Calculated properties

formula	symmetry	method	atomic volume [Å^3/atom]
Al₃Te₂Se₂	C2/m, No. 12	DFT (PBEsol)	23.0